* InGa2BAs4 (Pmm2): MACE-MPA-0 (machine-learned potential) Debye temperature ΘD from the average sound velocity 282.4 K